Calculated properties

At the r2SCAN level, PbLa2F8 (C2/m) shows a Pb-site V_zz of 13.3 ×10²¹ V/m², an asymmetry parameter of the electric field gradient at Pb of 0.48, a La-site V_zz of 5.89 ×10²¹ V/m², an asymmetry parameter of the electric field gradient at La of 0.47, a magnitude of the La quadrupole coupling constant of 29.4 MHz and a highest ν_NQR(La) of 6.14 MHz.

At the r2SCAN level, thortveitite-type copper pyroarsenate shows a valence-band hole effective mass at an angle of 5° to a of 1.9 m_e and a m_h* (5° from c*) of 10 m_e.

According to r²SCAN shifted to the HSE06 gap, KHgInF₆ (P3̄1c) has a direct-transition absorption onset at α = 1 × 10⁴ cm⁻¹ of 5.66 eV, a calculated absorption onset relative to the band gap of 0.71 eV, a direct-transition absorption onset at α = 10 × 10⁴ cm⁻¹ of 6.56 eV, a direct absorption coefficient at 589 nm of 0.00 per μm and an ideal PCE at 0.5 μm absorber thickness (direct transitions only) of 0.0 %.

At the r2SCAN level, YPt₅ (P6/mmm) shows a (ρλ)_max (worst transport axis) of 13.3 ×10⁻¹⁶ Ω m².